| Formula | Symmetry | System | Theory | Remark | Result |
|---|---|---|---|---|---|
| gaseous GeBr | - | name: bromogermylidyne radical | binary-encounter-Bethe (BEB) theory on G0W0 levels//ωB97X-D3(BJ) | not checked against measurements | position of the maximum in the electron ionisation cross-section 52 eV |
| elementary step CHCHCCHCHCHO* + O* → CHCHCCHCHCO* + OH* on Rh(100) | - | - | harmonic transition-state theory on optB88-vdW//rev-vdW-DF2 | the same calculation in rev-vdW-DF2 missed its lab check on barriers | log10 of the forward rate constant in s⁻¹ at 200 °C, per site at unit coverages 1.9; log10 of the forward rate constant in s⁻¹ at 300 °C, per site at unit coverages 3.8; log10 of the forward rate constant in s⁻¹ at 400 °C, per site at unit coverages 5.2; lg(k<sub>rev</sub>/s⁻¹) at 300 °C, site-normalised, unit coverages -0.1 |
| all-amorphous HfO<sub>2</sub>-on-In<sub>3</sub>GaZn<sub>2</sub>O<sub>8</sub> stack | - | In atom (bonded to 6 O at 2.03 to 2.36 Å; bonded to the added O; 0.9 Å into the amorphous In3GaZn2O8 from the interface) at interstitial O (charge -2; 0.7 Å into the amorphous HfO2 from the interface) in a stack | PBEsol ΔSCF on HSE06 geometries | atoms' shifts narrowly missed their lab check; one small model of the interface; includes a wider rearrangement of the stack | In 3d chemical shift from the average binding energy in the bulk-like region of the amorphous In<sub>3</sub>GaZn<sub>2</sub>O<sub>8</sub> in the absence of the defect -0.75 eV; In 3d initial-state shift with respect to the average binding energy in the interior of the amorphous In<sub>3</sub>GaZn<sub>2</sub>O<sub>8</sub> without the defect -0.78 eV; In 3d binding energy shift arising from final-state effects, relative to the average line inside the amorphous In<sub>3</sub>GaZn<sub>2</sub>O<sub>8</sub> in the absence of the defect 0.03 eV |
| a bilayer of GaSe-type GaInSe2 (Se-In-Ga-Se from the bottom) on ZrSe2 sliding from AbC AbbA to AbC BccB stacking | - | sites lettered from the bottom, anions in capitals, strained to a common lattice | optB86b-vdW | not checked against measurements; sensitive to the choice of valence shells | interlayer binding energy (in AbC AbbA stacking) 20.95 meV/Å²; sliding barrier per unit cell out of AbC AbbA stacking 23.82 meV per unit cell; activation energy for interlayer sliding per unit area from AbC AbbA stacking 1.879 meV Å⁻²; sliding barrier height leaving AbC BccB stacking 7.12 meV per unit cell; peak interlayer shear stress (out of AbC AbbA stacking) 373 MPa |
| O* on Mo(321) at an acac* precoverage of 1.8 nm⁻² | - | 1.67 nm² cell, acac: acetylacetonate | rev-vdW-DF2 | this method missed its lab check on clean surfaces; the layer has a lower arrangement that the search missed | formation energy (reference species: H<sub>2</sub>O(g), H<sub>2</sub>(g)) -1.92 eV |
| wurtzite gallium nitride | - | B<sub>Ga</sub>-In<sub>Ga</sub> pair, charge 0, atom: B with 4 N at 1.62 to 1.69 Å, part of the defect | HSE06 ΔSCF on r2SCAN geometries | such values missed their lab check, which had only other elements | B 1s core-level shift with respect to B_Ga in the 0 charge state -0.05 eV |
| V_O with added H near the a-ZrO<sub>2</sub>/a-Al<sub>2</sub>O<sub>3</sub> interface | - | 0.6 Å from interface 1 on the amorphous ZrO<sub>2</sub> side | HSE06 hybrid DFT | one site in one model | total spin magnetisation in charge state 0 1 μ_B; nearest-neighbor distance of the H atom, to Zr, charge state 0 2.070 angstrom; intrinsic atomic orbital charge, H atom, q = 0 -0.27 e; Hirshfeld spin on the main spin-bearing atom, Zr, q = 0 0.36 μ_B |
| the second transition state in the aqueous cleavage of the Si-Si bond of Si(OH)3-Si(OH)3 (a cluster model of silicon) by HF | - | 3 further explicit waters, etchant at 1 mol/L, associative path; at this point: Si-Si breaks | B3LYP-D4/C-PCM | - | length of the Si–Si bond to the leaving group 3.038 angstrom; magnitude of the imaginary wavenumber 102 cm^-1 |
| ScF<sub>3</sub>(100) at its fivefold site | - | reaction Sc* + 3 F* + H2O(g) → Sc vacancy + ScF2(OH)(g) + HF(g) at a top Sc atom (originally bonded to 5 F), surface unit cell of 1.62 nm² | RPBE//r2SCAN+rVV10 | r2SCAN+rVV10 missed its lab check on which materials etch; includes a rearrangement of the surface; the vacancy's form may be peculiar to r2SCAN+rVV10 | overall reaction energy, normalized per atom removed 5.26 eV |
| α-cristobalite SiO2(101) with 4.9 single silanols per nm² | - | band of the N-H stretch of hydrogen-bonded NH2 bonded to Mo (one mode per cell) at the reacting site after the step O-MoOCl3* + NH3 → O-MoOCl2(NH2)* + HCl (earlier: MoOCl4 binds at O-H and loses Cl as HCl), 1.6 nm² cell | r2SCAN+rVV10 | the product may have lower forms | avg. bond length (stretching bonds) 1.026 angstrom; Cartesian interatomic force constant along the bond 36.3 eV/Å²; hydrogen-bonding distance r(H···O) 1.86 angstrom |
| diamond cubic silicon | Fd-3m, No. 227 | Rh<sub>Si</sub>, charge state q = 0, spin S = 1/2 | HSE06 (partly with r2SCAN force constants) + T-matrix and Boltzmann transport | the same calculation in r2SCAN missed its lab check; leaves out scattering by the defect's spin or reorientation; rough, as its electronic state depends on the k-points | lattice thermal conductivity (LTC) with 1 × 10^17 defects/cm^3 at T = 300 K 169 W/m-K; κ<sub>lat</sub>(300 K) at a defect concentration of 1×10¹⁸ cm⁻³ 151 W/m-K; κ<sub>L</sub> at 300 K with 1 × 10¹⁹ defects/cm³ 104 W/m-K; κ<sub>latt</sub>(300 K) at a defect concentration of 1×10²⁰ cm⁻³ 42.1 W/m-K |
| an O vacancy near the interface of amorphous SiO2 on β-Ga2O3(-201) | - | 3.0 Å into the amorphous SiO2 from interface 1, at a site bonded to 2 Si | HSE06 hybrid DFT | one site in one model; one charge is only metastable; not converged with the cell's size; this method missed its lab check | (+2/+1) defect level above E<sub>V</sub> of β-Ga<sub>2</sub>O<sub>3</sub> 4.32 eV; transition level below conduction band of β-Ga2O3 (+2/+1) -0.13 eV; thermodynamic charge-state transition energy (+2/+1) measured from the valence band top of amorphous SiO<sub>2</sub> 5.09 eV; depth of the (+2/+1) defect level below the conduction band edge of amorphous SiO<sub>2</sub> 2.38 eV |
| β-silicon nitride | P6<sub>3</sub>/m, No. 176 | Fe<sub>Si</sub>, lowest formation energy configuration for each q | DD-r2SCAN | not checked against measurements | (−1/−2) thermodynamic transition level above the valence band edge 4.42 eV; linear pressure coefficient of ε(-1/-2) − E<sub>VBM</sub> 17 meV/GPa; shift per unit pressure of the (-1/-2) trap depth measured from the conduction band edge, E<sub>C</sub> − E<sub>T</sub> -3 meV/GPa |
| amorphous InGaO_x (In/Ga = 1/5) | - | Ga atom (bonded to 5 O; 2.45 Å from the defect) at interstitial H (charge +1; as a hydroxyl; nearest metals Ga at 2.3 Å, Ga at 2.5 Å, In at 2.8 Å, Ga at 2.8 Å and In at 3.3 Å) | r2SCAN meta-GGA | such values missed their lab check; a learned potential made the glass; includes a lasting rearrangement of the glass | NQCC C_Q for Ga-71 18.6 MHz; EFG tensor asymmetry 0.68 |
| gaseous SI | - | name: sulfur monoiodide | G0W0@ωB97X-D3(BJ)//ωB97X-D3(BJ) | not checked against measurements | binding energy of occupied level 1, counted from the highest, with levels of like energy grouped 9.0 eV; binding energy of occupied level 2, counted from the highest, with levels of like energy grouped 9.3 eV; binding energy of occupied level 3, counted from the highest, with levels of like energy grouped 10.0 eV; binding energy of occupied level 4, counted from the highest, with levels of like energy grouped 11.1 eV; binding energy of occupied level 5, counted from the highest, with levels of like energy grouped 11.8 eV; binding energy of occupied level 6, counted from the highest, with levels of like energy grouped 12.5 eV |
| Se-for-anion substituted Pca21 ZrO<sub>2</sub>, 1.56% of the anion sites | - | Zr<sub>32</sub>O<sub>63</sub>Se cell at its equilibrium lattice parameters | HSE06 on r2SCAN+rVV10 geometries | not checked against measurements | calculated band gap (counting any defect levels) 4.09 eV |
| monoclinic hafnium oxide | P2<sub>1</sub>/c, No. 14 | Sn<sub>Hf</sub>-H<sub>i</sub> pair, total magnetization (μB): 1 for q = 0, 0 for q = -1, metastable minimum for q = -1 | HSE06 hybrid DFT | one charge is never the lowest (negative U); the host also self-traps holes; such barriers missed their lab check, and real ones can be far lower | height of the crossing point above the initial-state minimum in the configuration coordinate diagram, hole capture at q = -1 2.00 eV; Marcus barrier for hole capture in charge state -1 1.75 eV |
| bixbyite indium oxide | Ia-3, No. 206 | B<sub>In</sub>, In site (C2), charge +3, total moment 1 μB, B relaxed off-centre, without free-carrier scattering | r2SCAN + T-matrix and Boltzmann transport | this method missed its lab check on dopants that give free carriers; the defect's scattering is probably a little low; leaves out scattering by the defect's spin or reorientation | lattice thermal conductivity (LTC) with 1 × 10^17 defects/cm^3 at T = 300 K 13.4 W/m-K; κ<sub>lat</sub>(300 K) at a defect concentration of 1×10¹⁸ cm⁻³ 13.4 W/m-K; κ<sub>L</sub> at 300 K with 1 × 10¹⁹ defects/cm³ 12.7 W/m-K; κ<sub>latt</sub>(300 K) at a defect concentration of 1×10²⁰ cm⁻³ 9.66 W/m-K |
| rhombohedral lanthanum aluminate | - | Sb<sub>Al</sub>, lowest formation energy configuration for each q | DD-r2SCAN | rough, as the host's stress is far from linear; not checked against measurements | V<sub>rel</sub> (q = +2, E<sub>F</sub> = VBM) 11.3 Å3; relaxation volume in charge state +2 with the Fermi level at the conduction band minimum 8.6 Å3; slope of defect formation energy vs. (001) biaxial tensile strain, charge state +2, Fermi level at VBM -244 meV/%; ∂E<sub>form</sub>/∂ε for [100] uniaxial loading with free lateral relaxation, tensile strain positive, charge +2, Fermi energy at the VBM -57 meV/% |
| the aqueous cleavage of the Ge-O bond of Ge(OH)3-OSiH3 (a cluster model of SiGe's oxide) by HF | - | 1 further explicit water, etchant at 1 mol/L, associative path | ωB97M-V/SMD//B3LYP-D4 | this method missed its lab check | electronic part (gas phase) of the Gibbs activation barrier at 25 °C -32.4 kJ mol⁻¹; continuum solvation correction ΔΔG_solv to the free-energy barrier at 25 °C 26.4 kJ mol⁻¹; zero-point component ΔE<sub>ZPE</sub> of the Gibbs activation energy at 25 °C 3.5 kJ mol⁻¹; thermal enthalpy contribution to ΔG‡ at 25 °C -2.3 kJ mol⁻¹; entropic barrier −TΔS‡ at 25 °C 49.7 kJ mol⁻¹ |
| Si<sub>2</sub>CN<sub>4</sub> (silicon carbodiimide nitride) | Aea2, No. 41 | Sc<sub>C</sub> | HSE06 hybrid DFT | less sure for a partly filled d or f shell; the carriers may be the host's own; a charge may not be stable; the host's gap may be too narrow; not checked against measurements | (−1/−2) thermodynamic transition level above the valence band edge 4.51 eV; (−1/−2) thermodynamic transition level below the conduction band edge 1.27 eV |
| rutile tin dioxide | - | Tc<sub>Sn</sub>, lowest formation energy configuration for each q | DD-r2SCAN | not checked against measurements | V<sub>rel</sub> (q = +1, E<sub>F</sub> = VBM) -4.6 Å3; relaxation volume in charge state +1 with the Fermi level at the conduction band minimum 4.0 Å3 |
| TiN (titanium nitride) | Fm-3m, No. 225 | type-B close-packed step edge with a triangular microfacet on the Ti-terminated (111) face, (553) vicinal, 11.2 Å terraces, step height 1 layer, no reconstruction, 2nd-lowest-energy edge termination (PBEsol, midpoint μ), min. CN = 2 at Ti, N deficit 0.33 atoms/period vs bulk + terraces | RPBE on rescaled PBEsol geometries | such dipoles came out smaller than the few measured ones | step-induced dipole moment μ per edge repeat (μ > 0 lowers the work function) 0.511 D |
| hydroxylated α-Al<sub>2</sub>O<sub>3</sub>(0001) with 15.3 bridging OH per nm² | - | reaction O-InMe2* + H2O → O-InMe(OH)* + CH4 (co-reactant's ligand exchange; following O-H* + InMe3 → O-InMe2* + CH4; the grafted In is bonded to one O and one OH of the surface), 1.37 nm² surface cell | HSE06-D3(BJ)//r2SCAN+rVV10 | - | calculated electronic gap of the thin slab model with its surface states prior to the reaction step 5.20 eV; vacuum-aligned highest occupied eigenvalue of the initial slab -6.16 eV; slab LUMO energy relative to vacuum before the reaction step -0.96 eV; calculated E<sub>LUMO</sub> − E<sub>HOMO</sub> of the thin slab in the TS configuration (surface states counted) 5.00 eV; calculated E<sub>gap</sub> (thin slab, incl. surface states, after reaction, any gas product removed) 5.14 eV; highest occupied level of the slab relative to the vacuum level after the reaction and removal of any gaseous product -6.16 eV |
| reaction SiCH3* → CH3* + Si* on Si-terminated TaSi2(10-12) precovered with 11.8 Si per nm² | - | 1.53 nm² surface supercell | harmonic transition-state theory on optB88-vdW//rev-vdW-DF2 | the same calculation in rev-vdW-DF2 missed its lab check on clean surfaces' barriers; the surface itself rearranges; the barrier may be too high, as the path starts above the reactants' lowest state | log10 of the rate constant of the forward reaction in s⁻¹ at 200 °C -5.6; log10 of the rate constant of the forward reaction in s⁻¹ at 300 °C -2.4; log10 of the rate constant of the forward reaction in s⁻¹ at 400 °C -0.1; lg(k<sub>rev</sub>/s⁻¹) at 300 °C, site-normalised, unit coverages -6.9 |
| RuO<sub>2</sub> (ruthenium dioxide) | P4<sub>2</sub>/mnm, No. 136 | rutile-type, (110)[001] shear, all other stress components relaxed | r2SCAN meta-GGA | run without spin, though a magnetic state lies lower at the highest stress; past the first instability in r2SCAN | smallest ruthenium–oxygen separation at maximum stress between atoms that were neighbours at zero strain 1.86 angstrom; max. Ru-O interatomic distance at max. stress (zero-strain neighbor list) 2.11 angstrom |
| N-for-O substitution in amorphous Ga-Zn oxide with 5 Ga to every 1 Zn | - | O site, d(Ga–O) = 1.84, 1.88, 1.90 Å in the defect-free cell | HSE06 (relaxed in HSE06) | a learned potential made the glass; not checked against measurements, and a related check on crystals missed; one site in one model | (+1/0) thermodynamic transition level below the conduction band edge 1.98 eV; (0/−1) thermodynamic transition level below the conduction band edge 1.43 eV; (+1/−1) thermodynamic transition level above the valence band edge 1.70 eV; (+1/0) thermodynamic transition level above the valence band edge 1.43 eV; (0/−1) thermodynamic transition level above the valence band edge 1.97 eV |
| zinc-blende ZnS(110), with one H2S for each top Zn, a third of them split into SH and H | - | band of the rock of CH3 bonded to Si (mixed with the antisymmetric Si-C stretch of CH3 bonded to Si; the 3rd highest in wavenumber of 3 such; 2 modes per cell) at the reacting site after the step S-H* + SiMe3(NMe2) → S-SiMe3* + HNMe2, 1.2 nm² cell | r2SCAN+rVV10 | the product may have lower forms | lowest harmonic frequency in the band 680 cm^-1; highest harmonic normal-mode frequency within the band 692 cm^-1 |
| V_O with added N near the a-Al<sub>2</sub>O<sub>3</sub>/a-InGaZnO<sub>4</sub> interface | - | 0.7 Å from interface 2 on the amorphous InGaZnO<sub>4</sub> side | r2SCAN meta-GGA | one site in one model; shallow levels aren't counted; the passivant doesn't stay bonded at the defect; includes a wider rearrangement of the stack; a more oxidized form may be more stable; its depth differs with its charge | energetically favored charge state with the Fermi level at the top of the valence band of amorphous InGaZnO<sub>4</sub> 5 e |
| monoclinic (P21/c) HfO2 with Ba on 6.25% of the cation sites and compensating vacancies on 3.12% of the O sites | - | clamped to the polar phase's (111) plane at 0% biaxial strain, in its own lowest orientation, one quasi-random Hf30Ba2O62 cell | HSE06 on r2SCAN+rVV10 geometries | not checked against measurements; the monoclinic phase is strongly distorted | calculated band gap (counting any defect levels) 5.35 eV |
| hafnon (hafnium silicate) | - | Ti<sub>Hf</sub>-H<sub>i</sub> pair, lowest formation energy configuration for each q | HSE06 hybrid DFT | not checked against measurements | change in defect formation energy at -1.5% volumetric strain under hydrostatic deformation, charge state +1, Fermi level at the VBM -96 meV; change in defect formation energy at +1.5% volumetric strain under hydrostatic deformation, charge state +1, Fermi level at the VBM 86 meV; formation enthalpy change of the defect in charge state +1 with -2% equibiaxial strain in the (001) plane, Fermi energy at the valence-band edge -224 meV; formation enthalpy change of the defect in charge state +1 with +2% equibiaxial strain in the (001) plane, Fermi energy at the valence-band edge 138 meV; formation energy at -1% strain under [100] uniaxial stress relative to the unstrained crystal, charge state +1, energetically most favourable orientation, Fermi level at the valence band maximum -91 meV; formation energy at +1% strain under [100] uniaxial stress relative to the unstrained crystal, charge state +1, energetically most favourable orientation, Fermi level at the valence band maximum -8 meV |
| anatase TiO<sub>2</sub> co-doped with 1 B on Ti and 1 F on O sites per 16 formula units | - | lowest-energy config. found, stress σ = 0, s.g. P1, ideal anatase axes a ≤ b | DFT-LDA | not checked against measurements; the cell is polar, so this may be a frozen ferroelectric's response; includes local shifts around the defects | polarization estimated from nominal ionic charges 11.4 μC/cm2 |